Computed values

Q: What does PBEsol on HSE06 geometries give for the complex formed by calcium incorporated on the hafnium sublattice and an oxygen vacancy in baddeleyite-type HfO<sub>2</sub> (charge +1, spin 1/2, on the O site with 3 Hf at a mean 2.08 Å, about C1 symmetry, nucleus: Ca with 6 O at 2.20 to 2.32 Å, part of the defect, 2.26 Å from the atom with the most spin) (remark: this charge is never the stable one)?
A: The quadrupole coupling eQVzz/h of ⁴³Ca is -6.27 MHz and the net spin on the atom (in its Voronoi cell) is -0.001 electrons.